[r2SCAN] CuGa2 on top of 6H-SiC(0001): areal energy density of the interface = 1.03 J m-2
[r2SCAN] ScB2 on top of β-Ga2O3(001): areal energy density of the interface = -1.44 J m-2
[r2SCAN] AuGa on top of β-Ga2O3(-201): areal energy density of the interface = 0.97 J m-2
[r2SCAN] NbPt2 on top of GaN(0001): areal energy density of the interface = 1.44 J m-2